Simulation summary

Within r²SCAN, WV₂ in Fd3̄m is found to have a density of states within about 0.2 eV of the Fermi level of 0.496 states/eV per atom, a shear modulus (Hill average) of 100.4 GPa, a Young's modulus (Hill average) of 265.6 GPa, an elastic constant C11 of 392.0 GPa, an elastic constant C12 of 178.8 GPa and an elastic constant C44 of 96.45 GPa.

Within r²SCAN, RhPt₃Zn₄ in P4/mmm (under +4.5% shear between [100] and [001]) is found to have a density of states within about 0.2 eV of the Fermi level of 0.196 states/eV per atom, an energy relative to the unstrained cell of 9.189 meV/atom and a shear stress of 4.714 GPa.

Within r²SCAN, Cr₂Pt₃ in I4/mmm (remark: doubtful: it relaxed to a cell whose proportions differ from the given one's by over 8%) is found to have a density of states within about 0.2 eV of the Fermi level of 0.941 states/eV per atom, a spin polarisation near the Fermi level of 66.68 % and a largest spin moment on one atom of 3.194 μB.

WMn2Pt in P4/mmm was studied in TM, where its density of states within about 0.2 eV of the Fermi level equals 0.727 states/eV per atom, its mean Fermi velocity equals 2.927 10⁵ m/s, its spin polarisation near the Fermi level equals -58.40 % and its largest spin moment on one atom equals 2.382 μB.